Calculated properties

Q: What does GGA-PBEsol give for Ni3Co2Fe3Mn2 (Pm, no. 6)?
A: The density of states within about 0.4 eV of the Fermi energy is 1.269 states/eV per atom, the spin polarization near the Fermi level is 11.59 % and the highest spin magnetic moment among all atomic sites is 2.381 μB.

Q: What does vdW-DF give for the (110) surface of rock-salt SrS (Fm-3m) (6.3 Å film)?
A: The EA is 2.11 eV.

Task: estimate the HSE12s result for Lu substituting for Ti (11-fold site) in SnTi2 (P6_3/mmc, no. 194) (with 4.17% lutetium) (remark: doubtful: the average over energy may be far from the value at the Fermi level itself, and can even change the other way).
Answer: density of states within about 0.4 eV of the Fermi energy 0.480 states/eV per atom

Task: estimate the r2SCAN+D3(BJ) result for a neutral Ar interstitial defect in VNbI6 (P-31m, no. 162) (calculated in a cell of 24 atoms) (remark: doubtful).
Answer: net μ_spin per cell 5.995 μB